First-principles data

- zinc gallium selenide (space group P-42m), antisite zinc on the gallium sublattice: HSE06 (remark: further charges may be stable) transition level above valence band (0/-1) 0.33 eV, transition level below conduction band (0/-1) 1.85 eV
- AgCuCdGeSe4 (space group I-4), In on Cd's site: HSE06 transition level above valence band (+1/0) 0.81 eV, transition level below conduction band (+1/0) 0.00 eV
- Y4GeO8 (space group Pnma), antimony atom occupying a germanium lattice site: r2SCAN with HSE06 band edges transition level above valence band (0/-1) 2.35 eV, transition level below conduction band (0/-1) 2.65 eV
- ordered BeTe0.75Se0.25 (space group P-4m2), nitrogen atom occupying a tellurium lattice site, crystallographic site 2f, (x, y, z) = (0.5, 0.5, 0.26): HSE06 transition level above valence band (0/-1) 0.10 eV, transition level below conduction band (0/-1) 2.53 eV
- lead bromide iodide (space group Pnma), lead self-interstitial: HSE06 (remark: further charges may be stable) transition level above valence band (+4/+2) 0.11 eV, transition level below conduction band (+4/+2) 3.14 eV, transition level above valence band (+2/0) 2.24 eV, transition level below conduction band (+2/0) 1.02 eV
- RbGaCr2O8 (space group C2/m), phosphorus atom occupying a chromium lattice site: r2SCAN with HSE06 band edges transition level above valence band (0/-1) 1.55 eV, transition level below conduction band (0/-1) 2.22 eV
- ordered Hg0.75Cd0.25S (space group I-42m), antisite sulfur on the mercury sublattice, on the 2a site, fractional coordinates 0, 0, 0: r2SCAN+rVV10 with HSE06 band edges (remark: further charges may be stable) transition level above valence band (+2/+1) 0.23 eV, transition level below conduction band (+2/+1) 0.58 eV, transition level above valence band (+1/0) 0.62 eV, transition level below conduction band (+1/0) 0.20 eV
- Sr2GeSe4 (space group Ama2), Se on Ge's site: DD-RSH-CAM (remark: further charges may be stable) transition level above valence band (+2/0) 1.39 eV, transition level below conduction band (+2/0) 1.90 eV, transition level above valence band (0/-1) 2.12 eV, transition level below conduction band (0/-1) 1.16 eV, transition level above valence band (-1/-2) 2.12 eV, transition level below conduction band (-1/-2) 1.16 eV
- Al2TeSe2 (space group I4_1md), antisite tellurium on the selenium sublattice: HSE06 transition level above valence band (0/-2) 3.14 eV, transition level below conduction band (0/-2) 0.15 eV
- Ba3Lu4O9 (space group R3), hydrogen in an interstitial position: r2SCAN with HSE06 band edges transition level above valence band (+1/-1) 2.96 eV, transition level below conduction band (+1/-1) 2.03 eV
- Ba3P2Se8 (space group P2_1/c), vacant barium site, crystallographic site 4e, x/a = 0.42, y/b = 0.52, z/c = 0.33: r2SCAN+rVV10 with HSE06 band edges (remark: further charges may be stable) transition level above valence band (+2/0) 0.27 eV, transition level below conduction band (+2/0) 1.76 eV, transition level above valence band (-1/-2) 0.67 eV, transition level below conduction band (-1/-2) 1.36 eV
- BeAs2 (space group C2/c), Si on As's site, site 8f at 0.24 0.31 0.25: HSE06 transition level above valence band (0/-1) 0.03 eV, transition level below conduction band (0/-1) 0.98 eV
- BaLa2ZnS5 (space group I4/mcm), K on Ba's site: r2SCAN with HSE06 band edges (remark: further charges may be stable) transition level above valence band (+1/-1) 0.34 eV, transition level below conduction band (+1/-1) 1.99 eV
- 4H-silicon carbide (space group P6_3mc), fluorine in an interstitial position neighboring a vanadium atom occupying a silicon lattice site: HSE06 transition level above valence band (+2/+1) 0.69 eV, transition level below conduction band (+2/+1) 2.45 eV, transition level above valence band (+1/0) 1.07 eV, transition level below conduction band (+1/0) 2.07 eV, transition level above valence band (0/-1) 1.37 eV, transition level below conduction band (0/-1) 1.77 eV
- orthorhombic magnesium germanium nitride (space group Pna2_1), hydrogen in an interstitial position: HSE06 transition level above valence band (+1/-1) 3.31 eV, transition level below conduction band (+1/-1) 0.83 eV
- Cu2ScInO4 (space group P-3m1), magnesium atom occupying a copper lattice site: r2SCAN with HSE06 band edges (remark: further charges may be stable) transition level above valence band (+1/0) 2.04 eV, transition level below conduction band (+1/0) 0.07 eV
- potassium tritelluride (space group Pnma), arsenic atom occupying a tellurium lattice site, Wyckoff 4c, x = 0.38, y = 0.25, z = 0.19: r2SCAN+rVV10 with HSE06 band edges (remark: further charges may be stable) transition level above valence band (0/-1) 0.93 eV, transition level below conduction band (0/-1) 0.33 eV
- tetragonal SrTiO3 (space group I4/mcm), F on O's site, site 8h at 0.23 0.73 0: r2SCAN with HSE06 band edges (remark: further charges may be stable; By its imaginary polar vibration the perfect crystal would distort at 0 K, and these numbers are for the undistorted form) transition level above valence band (+1/0) 3.38 eV, transition level below conduction band (+1/0) 0.00 eV
- galena (lead sulfide) (space group Fm-3m), chlorine atom occupying a sulfur lattice site: HSE06 (remark: further charges may be stable) transition level above valence band (+1/0) 0.81 eV, transition level below conduction band (+1/0) 0.00 eV
- Ag2InAlO4 (space group P-3m1), silicon atom occupying an aluminum lattice site: r2SCAN with HSE06 band edges transition level above valence band (+1/0) 1.99 eV, transition level below conduction band (+1/0) 0.06 eV
- α-quartz silica, vacancy–carbon complex (Va_O–C_O): r²SCAN (remark: C_O–v_O(0) has rearranged away from the named sites; C_O–v_O(-1) has rearranged away from the named sites) transition level above valence band (0/-1) 3.55 eV
- Ca4GeN4 (space group P2_1/c), germanium self-interstitial: r2SCAN with HSE06 band edges (remark: further charges may be stable) transition level above valence band (+2/0) 1.52 eV, transition level below conduction band (+2/0) 0.93 eV, transition level above valence band (0/-1) 1.84 eV, transition level below conduction band (0/-1) 0.61 eV, transition level above valence band (-1/-2) 2.36 eV, transition level below conduction band (-1/-2) 0.09 eV
- Y3BiO3 (space group C2/m), Te on Bi's site: DD-RSH-CAM transition level above valence band (+1/-1) 0.37 eV, transition level below conduction band (+1/-1) 0.40 eV
- ordered InAs0.5P0.5 (space group P-4m2), oxygen atom occupying an arsenic lattice site: r2SCAN+rVV10 with HSE06 band edges transition level above valence band (+1/0) 0.83 eV, transition level below conduction band (+1/0) 0.05 eV